Computed values

At the PBEsol level, a neutral Co vacancy in FeCo2Ga4 (I4/mmm) (28-atom cell) shows a density of states within about 0.4 eV of the Fermi level of 0.506 states/eV per atom, a net spin moment of the cell of 0.062 μB and a largest spin moment on one atom of 0.594 μB.
According to r2SCAN, Ge substituting for As (site 2 of 3) in Ga7P4As3 (Cm) (1 in 9) has a substitution energy of 1.50 eV.
According to r2SCAN, silver aluminum indium selenide (AgAl2In3Se8) (P-4) has a hole mass (harmonic mean over directions) of 0.952 m_e, a shear modulus (Hill average) of 16.66 GPa, a Young's modulus (Hill average) of 42.83 GPa, an energy of mixing from AgIn5Se8 and AgAl5Se8 in the P-42m structure of -3.836 meV/atom, a Poisson's ratio (Hill average) of 0.286 and a longitudinal speed of sound in a polycrystal of 3.351 km/s.
According to HSE06, the (100) surface plane of intermetallic Ba6CaMg (I4/mmm) (film thickness 9.5 Å) has a density of states within about 0.2 eV of the Fermi level of 1.239 states/eV per atom.